First-principles data

Formula; Symmetry; System; Theory; Remark; Calculated band gap Eg [eV]
triclinic Ba2MnNiAs2N; #1; -; r²SCAN; doubtful; 0.0
CoNi3Cu2; -; (0001) film, about 12 Å thick, with Pd for the outermost Ni; PBEsol; -; 0.0
TaW2Mo4; I4mm; (110) surface, 8.9 Å film; r²SCAN; -; 0.0
Cs2PdI2Cl4; I4/mmm; (100) surface, 4.0 Å film; HSE06; -; 2.3
cubic Pd6Ag2B (111); #225; 4.6-Å-thick slab; HSE12s; -; 0.0
tetragonal Ba2Y2Bi2S (100); #139; 12.9-Å-thick slab; HSE12s; -; 0.0
tetragonal AgCuGa4 (101); #123; 6.8-Å-thick slab; HSE06; -; 0.0
monoclinic Rh3NiB2 (100); #12; 5.5-Å-thick slab; HSE06; -; 0.0